monoclinic hafnium oxide, substitutional Ca on the Hf site paired with substitutional F on the O site, charge 0, spin 1/2, on the O site with 3 Hf at a mean 2.08 Å, about C1 symmetry, nucleus: O with 1 O at 2.13 Å and 4 Hf at 2.21 to 2.34 Å, 2.13 Å from the atom with the most spin
functional: DD-PBE0 on HSE06 geometries
remark: this charge is never the stable one
isotropic hyperfine parameter a for ¹⁷O: -67.3 MHz
¹⁷O anisotropic hfi parameter (A∥ − a)/2: -58.4 MHz
nuclear quadrupole coupling constant of ¹⁷O: -5.70 MHz
net spin within the atom's Voronoi cell: 0.356 electrons